DFT results

* L12 Ni3Pt (space group Pm-3m): PBEsol volume per atom 11.7 Å³/atom